According to HISS, InPu in P4/mmm, No. 123 has a calculated energy band gap of 0.00 eV.
At the PBEsol level, diniobium pentoxide in P-1, No. 2 (remark: doubtful: it relaxed to a cell whose proportions differ from the given one's by over 8%) shows a calculated energy band gap of 2.16 eV. As measured, Nb2O5 (phase not stated) has a band gap of 3.4 eV (approximate).